According to SevenNet-0 (machine-learned potential), rhombohedral CuNiCo3 (space group R3m, #160) has a heat of formation of 0.1 eV/atom. According to r2SCAN meta-GGA, sillimanite (Al2SiO5) has a heat of formation of -3.3 eV/atom. In the lab, Al2SiO5 (Pnma) shows a formation enthalpy of -2586.1 kJ/mol (sillimanite, 298 K, assessed for consistency with phase equilibria). According to rSCAN, cubic Mn2SiO4 (space group Fd-3m, #227) (remark: not the ground state; doubtful: it includes the strain energy of another functional's geometry) has a heat of formation of -2.4 eV/atom. When Mn2SiO4 (Pnma) is measured, the formation enthalpy is -1730.5 kJ/mol (298 K). At the r2SCAN meta-GGA level, monoclinic Ga2B4N3P3 (space group Cm, #8) (remark: doubtful: it includes the strain energy of another functional's geometry) shows a heat of formation of -0.3 eV/atom. At the revPBE level, monoclinic InSc2Y2N5 (space group Cm, #8) (remark: doubtful: it includes the strain energy of another functional's geometry) shows a heat of formation of -1.4 eV/atom. At the DFT (PBEsol) level, LuPb2AsSe6 (space group P4/mmm) shows a heat of formation of -0.3 eV/atom. At the PET-OMat-S (machine-learned potential) level, trigonal Cd6Se5Te (space group P3m1, #156) shows a heat of formation of -0.6 eV/atom. According to optB88-vdW, tetragonal Si2CGe (space group P-4m2, #115) has a heat of formation of 0.3 eV/atom. At the MACE-MPA-0 (machine-learned potential) level, trigonal HgCd3SeSTe2 (space group P3m1, #156) shows a heat of formation of -0.4 eV/atom. At the DFT (PBE) level, monoclinic Zn2SSe (space group P2_1/m, #11) shows a heat of formation of -0.5 eV/atom. According to DFT-LDA, monoclinic GaIn7As8 (space group Pm, #6) has a heat of formation of -0.2 eV/atom. At the SevenNet-l3i5 (machine-learned potential) level, tetragonal LaSiGeNbO8 (space group I-4m2, #119) shows a heat of formation of -2.5 eV/atom. According to PET-OMat-S (machine-learned potential), orthorhombic HfZrN2 (space group Pmmn, #59) has a heat of formation of -1.8 eV/atom. At the r2SCAN meta-GGA level, trigonal ZrHfGeO6 (space group P3m1, #156) shows a heat of formation of -2.9 eV/atom. According to PET-OMAD-S (machine-learned potential), Tl2BiSbS4 (space group C2/m) has a heat of formation of -0.4 eV/atom. According to DFT (PBEsol), V2TaNbO8 (space group C2/m) (remark: doubtful: it includes the strain energy of another functional's geometry) has a heat of formation of -2.6 eV/atom.